Simulation summary

| compound | symmetry | case | theory | calculated smallest direct gap [eV] | experimental value |
|---|---|---|---|---|---|
| (11-20)-oriented Ba2PI surface | R-3m | thickness t = 9.4 Å | HSE06 | 1.903 | - |
| (001)-oriented beta-BiCsS2 surface | - | thickness t = 10.8 Å | HSE06 | 2.613 | bulk BiCsS2 (β, CsSbS2 type, P21/c): band gap 1.43 eV |
| (010)-oriented PbK2SSe surface | P2_1/m | thickness t = 6.5 Å | HSE06 | 2.794 | - |
| K2LiInAs2 | Cmce | (110) surface, 4.9 Å film | HSE06 | 1.334 | - |